First-principles data

Compound, Space group, System, Theory, Remark, Result
GaN, -, "Ga-site Li neighboring a F interstitial, net spin 1 μB at charge -2 and 0 μB at charge -3", r2SCAN + one-dimensional multiphonon theory with HSE06 coupling, "the pair isn't bound at some charges; the carrier changes its orbital on the way; from an extrapolated curve; other routes probably dominate; such values missed their lab check badly, and real capture can be far faster", "σ_p (direct multiphonon, 300 K, q = -3) 1.7e-17 cm²"
(101) face of alpha-cristobalite SiO2 carrying 4.9 hydroxyls per square nanometre as single silanols, -, "C atom (in C9H23HfN3; bonded to 3 H and N; C-N 1.46 Å) of the adsorbed product of the step O-Hf(NEtMe)3* + H → O-Hf(NEtMe)2(NMeCHMe)* + H2 (earlier: Hf(NEtMe)4 binds at O-H and loses NEtMe as HNEtMe), coverage 0.61 per nm²", PBEsol ΔSCF on r2SCAN+rVV10 geometries, not checked against measurements; the product may have lower forms, "C 1s core-level shift (CLS) vs. C bonded to 3 H and N in gas-phase TEMAH, averaged over 4 such atoms 0.42 eV"
a-InZnO (In:Zn = 1:1), -, "Zn atom (bonded to 3 O; to 4 O without the defect; 2.39 Å from the defect) at an O vacancy (charge +2; the missing O was bonded to 1 In and 2 Zn; nearest metals Zn at 2.0 Å, In at 2.1 Å, Zn at 2.4 Å, Zn at 3.4 Å and Zn at 3.4 Å)", r2SCAN meta-GGA, such values missed their lab check; a learned potential made the glass; includes a lasting rearrangement of the glass, ⁶⁷Zn quadrupole coupling C_Q (eQV_zz/h) 56.8 MHz; η (EFG) 0.29
Ni(cyclo[CCHCHCHCH])(CH2CHCH2) adsorbed on Al-terminated NiAl(100), -, -, r2SCAN+rVV10//rev-vdW-DF2, "the same calculation in rev-vdW-DF2 missed its lab check; an adsorbate's ring lies on the surface, and has nearly left its metal", "formation energy (reference species: Ni(s), CH4(g), H2(g)) 6.92 eV"
BN, F-43m, "Cl on N's site, neutral, 1e20 defects/cm³", r2SCAN + T-matrix and Boltzmann transport, this method missed its lab check, "κ_lat at 300 K with the defects modeled as pure mass disorder 490 W/m-K; κ_L (300 K, defect IFC perturbation only) 426 W/m-K"
m-HfO2, -, "Hf-site Mg neighboring Hf-site Ta, in its lowest form at each charge", HSE06 hybrid DFT, the pair may not be bound; not checked against measurements, "ε(2-/3-) − E_v 5.63 eV; pressure dependence of the (-2/-3) level above E_V, d(E_T − E_V)/dP 25 meV/GPa; ∂(E_CBM − ε(-2/-3))/∂P -25 meV/GPa"
SiHCl3 adsorbed on a silicon-terminated TaSi2(10-12) slab precovered with 15.7 fluorine atoms per nm², -, 1.53 nm² cell, rev-vdW-DF2, the surface itself rearranges; the layer rearranges into a lower form than its reference; the layer has a lower arrangement that the search missed; the search may have missed a lower arrangement of the layer; may include a further rebuilding of the surface, net Bader charge of the adsorbate 0.04 e; Δφ on adsorption -0.11 eV; highest adsorbate normal-mode frequency (harmonic approximation) 2235 1/cm
YAG (Y3Al5O12), Ia-3d, Ca on Y's site, r2SCAN meta-GGA, -, "nearest-neighbour distance d_NN of Ca (neighbour: O), charge 0 2.30 Å; off-centre displacement of the Ca atom at charge 0 0.08 Å"
the transition state for diffusion of B into the Rh(110) surface, -, "1.6 B atoms/nm², between its most stable site up to 2.15 Å deep and that 2.15 to 4.3 Å deep", rev-vdW-DF2, -, z(B) − z(top atoms of clean surface) -3.41 Å; distance from the boron atom to its nearest rhodium neighbor 1.88 Å; q_Bader(B) 0.61 e
bare (111)-oriented aluminum surface, -, "surface Al atom (bonded to 9 Al, and to O of the adsorbate; 0.1 Å above the adsorbate-free surface's top heavy atom; one of 3 alike) beside reacted N2O (split into N2 (with no bond to the surface) and O (on Al)), coverage 0.91 per nm²", r2SCAN on r2SCAN+rVV10 geometries, other products may be lower, Bader effective charge of aluminum in the ground state 0.70 e; Bader charge of Al with the core hole (hole charge included) -0.49 e
one O atom on free-standing graphene with a divacancy whose 4 rim atoms each carry one H, -, where it lands, r2SCAN+rVV10, -, distance from the centre plane of the sheet 1.27 Å; q_Bader(O) -0.85 e; local moment of O in the PAW sphere 0.00 Bohr magnetons; minimum interatomic distance d_min between guest oxygen and the sheet's carbon 1.45 Å; max. atomic displacement (sheet) 0.40 Å; net spin magnetisation 0.00 Bohr magnetons
a-InGaZnO (In:Ga:Zn = 4:1:1) with one O atom replaced by F, -, "charge +1, as a fluoride ion, with F bonded to Ga at 2.15 Å, In at 2.29 Å, In at 2.33 Å", r2SCAN meta-GGA, a learned potential made the glass, harmonic wavenumber of the highest localised defect vibration (host immobilised) 323 1/cm; Bader effective charge of that F -0.81 e
HfN, Fm-3m, "free-standing 0.48 nm thick (110) film, 3 atomic layers", PBEsol on rescaled r2SCAN geometries, not checked against measurements, excess energy with respect to bulk at 0 K 0.931 eV atom⁻¹; effective surface energy γ_eff at 0 K (excess energy per nominal area) 3.14 J m⁻²
amorphous oxide with a metal composition of In:Ga:Zn = 5:1:6, -, "O atom (bonded to 1 In and 2 Ga; 3.66 Å from the defect) at interstitial H (charge +1; as a hydroxyl; nearest metals Zn at 2.4 Å, Zn at 2.4 Å, In at 2.6 Å, Ga at 2.7 Å and In at 2.9 Å)", r2SCAN meta-GGA, "not checked against measurements; a learned potential made the glass; without the cell's charged background, about 0.2 eV higher per unit of positive charge; with the core hole its sign may differ", "initial-state O 1s core-level binding energy shift relative to the O average in the defect-free film 0.48 eV; O 1s binding energy shift in the initial-state approximation, relative to the same atom without the defect -0.40 eV"
near-interface P vacancy in a pseudomorphic In0.5Ga0.5P/GaAs(001) heterostructure, -, "0.7 Å into the In0.5Ga0.5P from interface 1, at a site bonded to 3 Ga + 1 In", r2SCAN meta-GGA, one site in one model; shallow levels aren't counted, "stable charge state q at E_F = E_V (GaAs) 1 e; favored charge state under n-type-limit conditions, E_F = E_C of GaAs -1 e"
InGaZnO4, P2/m, "Sn on Ga's site next to a vacancy of Ga, with its cations ordered, net spin 2 μB at charge 0 and 1 μB at charge -1", r2SCAN meta-GGA, "one charge is never the lowest (negative U); the spin is unsure; such barriers missed their lab check, and real ones can be far lower", "electron capture barrier E_b (classical, CCD, initial charge state q = 0) 0.61 eV; non-radiative electron-capture barrier by Marcus theory, starting from charge state 0 0.76 eV; classical thermal barrier for hole capture from the 1D configuration-coordinate model, starting charge state -1 0.00 eV; hole capture barrier from Marcus theory (initial charge state -1) 0.00 eV"
ZrSiO4, I41/amd, "N on O's site next to a vacancy of O, charge +2, spin 1/2, about Cs symmetry, nucleus: N with 1 Si at 1.77 Å and 2 Zr at 2.23 to 2.28 Å, part of the defect and with the most spin", r2SCAN on HSE06 geometries, -, ¹⁴N nuclear quadrupole coupling constant 5.17 MHz; spin-up minus spin-down electron count in the atom's Voronoi cell 0.856 electrons
Si(100)-(2×1):F with one F per dimer atom, -, "etch step (*Si)2(*SiF)SiF + F2(g) → (*Si)2SiF2 + *SiF2 (F2 breaking the Si-Si dimer bond; doped with P; P in place of a subsurface Si, two bonds from the site), 1.18 nm² cell", HSE06-D3(BJ)//r2SCAN+rVV10, "not checked against measurements; a state is metallic, and so sensitive to the k-mesh; for very heavy doping, and the dopant's effect is uncertain by about 0.1 eV; its electronic state is in doubt", reaction energy from separated reactants to product -8.07 eV
β-Ga2O3, -, "Ga-site Fe neighboring O-site S, charge +2, spin 5/2, on the O site with 3 Ga at a mean 1.91 Å and the Ga site with 6 O at a mean 2.00 Å, about C1 symmetry, nucleus: Ga with 4 O at 1.84 to 1.86 Å, 3.37 Å from the atom with the most spin", DD-PBE0 on HSE06 geometries, the isotropic part lacks core polarization, ⁶⁹Ga isotropic hyperfine coupling 6.75 MHz; anisotropic part (A∥ − a_iso)/2 of the ⁶⁹Ga hyperfine interaction 0.85 MHz
interstitial Rh atom in a-SiOₓ (x = 1.75), -, "charge 0, mean over cells' lowest sites", r2SCAN meta-GGA, not checked against measurements; the glass is a bond-switching model, E_sol (ref. bulk Rh) 2.33 eV; solution energy referenced to the isolated Rh atom -3.08 eV
saddle point for the gas-phase PtCl2(CO)2 + H2O2 → Pt(OOH)Cl(CO)2 + HCl protonolysis reaction, -, singlet path, ωB97X-D3(BJ), -, H···Cl separation in the nascent bond 2.07 Å; Mayer bond order of the forming H-Cl bond 0.15
3C-SiC, -, "Si-site Mg, 3C polytype, charge 0, spin 1, about C3v symmetry, nucleus: Mg with 4 C at 2.04 to 2.14 Å, part of the defect, 2.13 Å from the atom with the most spin", r2SCAN on HSE06 geometries, -, ²⁵Mg NQCC -16.1 MHz; spin-up minus spin-down electron count in the atom's Voronoi cell 0.095 electrons
a-GaZnO (Ga:Zn = 1:5), -, "Zn atom (bonded to 4 O; 3.91 Å from the defect) at an O vacancy (charge 0; the missing O was bonded to 2 Ga and 1 Zn; nearest metals Ga at 1.3 Å, Ga at 1.5 Å, Zn at 2.6 Å, Zn at 3.1 Å and Zn at 3.1 Å)", HSE06 on r2SCAN geometries, such values missed their lab check; a learned potential made the glass, ⁶⁷Zn quadrupole coupling C_Q (eQV_zz/h) -22.3 MHz
an O vacancy with added 2 H near the interface of monoclinic HfO2(001) on amorphous SiO2, -, 0.2 Å into the monoclinic HfO2 from interface 1, HSE06 hybrid DFT, one site in one model; a metastable level; a nearby site is lower; a lower state of another sort isn't counted; includes a wider rearrangement of the stack; this method missed its lab check, ε(+2/+1) − E_VBM (monoclinic HfO2) 4.55 eV
isolated Pb adatom on a 1T-PtS2 monolayer, -, -, GGA-PBEsol, the same calculation in r2SCAN+rVV10 missed its lab check on barriers, hopping barrier along the easiest diffusion direction 0.064 eV
MoC, P-6m2, "Mo-site K, rich limits set by the pure elements or spontaneous vacancies, ignoring other compounds", r2SCAN meta-GGA, not checked against measurements, dissolution energy of K from bulk K (Mo-rich) 10.08 eV; dissolution energy of K from bulk K (C-rich) 9.65 eV
shorted capacitor of wurtzite Al0.67Sc0.33N (0001) on Mo(110) and under Ti-ended TiN(111), -, "8 cation planes thick, ordered alloy with zigzag chains of the rarer cation, bcc Mo and rock-salt TiN strained to fit the film, abrupt single-domain model, polarized toward the top interface, at the interface that the polarization points away from", r2SCAN+rVV10, not checked against measurements; the top electrode is strained by up to 5.6%, areal density of Sc(film)–Mo(electrode) contacts 15.7 per nm²; min. contact length (film Sc to electrode Mo) 2.75 Å; average Sc(film)–Mo(electrode) contact distance 3.28 Å
tetragonal (P42/nmc) Hf0.5Zr0.5O2 co-doped with 9.38 at.% Y and 9.38 at.% V (cation basis), -, "stress-free, one quasi-random Hf13Zr13Y3V3O64 cell", DFT-LDA, not checked against measurements, ⟨ε_∞⟩ 5.54
amorphous oxide with a metal composition of In:Ga:Zn = 3:2:1, -, "O atom (bonded to 2 In and 1 Ga; 3.27 Å from the defect) at an O vacancy holding one H (charge +1; as H on metal; the missing O was bonded to 2 In and 2 Ga; nearest metals Ga at 1.8 Å, Ga at 2.1 Å, In at 2.5 Å, In at 2.6 Å and In at 3.6 Å)", r2SCAN meta-GGA, such values missed their lab check; a learned potential made the glass, NQCC C_Q for ¹⁷O -3.83 MHz; η (EFG) 0.68
H interstitial near the SiO2/Si(001) interface (model 2), -, "1.2 Å into the Si from interface 1, bonded to 2 Si at charge +1, bonded to 1 O at charge -1", TASK, "one site in one model; the H stays a proton, with its electrons on the stack's own atoms; the same calculation in HSE06 missed its lab check", defect effective U parameter centered on charge state 0 0.34 eV
amorphous Y2O3, -, "reaction Y-O + NH3 → Y-NH2 + H-O of one molecule with one Y-O bond, at one 2.21 Å bond picked as typical, with the attacked Y bonded to 6 O, and the leaving O to 4 Y at angles of 94°, 106° and 132° to the bond", r2SCAN+rVV10, a learned potential made the glass; other bonds change too; the attacked bond doesn't fully break; includes a lasting rearrangement of the glass, change in zero-point energy on reaction (from the free molecule and the empty glass) 0.12 eV
H-covered diamond(110), -, "reaction CH3(g) + H* → CH4(g) (abstraction by a radical) at a surface C atom, 1.07 nm² cell", RPBE//r2SCAN+rVV10, r2SCAN+rVV10 missed its lab check on barriers, "ΔE‡ (from the adsorbed state) 0.45 eV; transition state energy with respect to the isolated reactants 0.51 eV; reverse barrier height with respect to the products in their adsorbed state 1.09 eV; overall barrier height, largest energy difference between any state and a later, higher one, counting desorption 0.51 eV"